According to rev-vdW-DF2, a single Sb-for-Ta substitution 3.3 Å deep in the N-terminated ε-TaN(10-11) slab has a height of Sb above the clean surface's top atoms of -3.33 Å, a displacement of Sb from the lattice site of 0.03 Å, a distance from Sb to the nearest N of 2.19 Å, a distance from Sb to the nearest Ta of 2.87 Å, a Bader charge of Sb of 0.70 e and a largest displacement of a host atom of 0.25 Å.